Pt₂CoMn₉ [P3̄m1, no. 164] by HSE06 hybrid DFT (remark: not the ground state; doubtful: it includes the strain energy of another functional's geometry) => mixing enthalpy with respect to Pm3̄m Mn₃Co and Pm3̄m Mn₃Pt 157.9 meV atom⁻¹
PtCo₂Mn₉ [P3̄m1, no. 164] by DFT (PBEsol) (remark: doubtful: the cell and its end members may not have kept one structure) => mixing enthalpy with respect to Pm3̄m Mn₃Co and Pm3̄m Mn₃Pt 16.56 meV atom⁻¹